First-principles data

According to r2SCAN, cubic Re$_3$As$_7$ (space group Im$\bar{3}$m, no. 229) has a bulk modulus B$_0$ of 173 GPa.
At the r²SCAN+rVV10 level, monoclinic rhenium dioxide trifluoride (space group P2$_1$/c, no. 14) shows a distance between the nearest rhenium and oxygen atoms of 1.67 Å and a distance between the nearest rhenium and fluorine atoms of 1.83 Å.